## Sc2SSeTe (P21/m)
SCAN results
remark: doubtful: it includes the strain energy of another functional's geometry
formation energy: -1.76 eV atom⁻¹

## CoFe2Ge (P4/mmm)
BEEF-vdW results
formation energy: -0.08 eV atom⁻¹